[DD-PBE0 on HSE06 geometries] 4H-SiC (P63mc), Be on Si's site next to interstitial H, 4H polytype, charge 0, spin 1/2, on the quasi-cubic site of Si, about C1 symmetry, nucleus: C with 4 Si at 1.89 to 1.92 Å, 3.03 Å from the atom with the most spin: carbon-13 contact hyperfine coupling = 5.71 MHz, dipolar ¹³C hyperfine coupling constant T (A∥ = a_iso + 2T) = 7.76 MHz, atomic spin population (Voronoi partitioning) = 0.069 electrons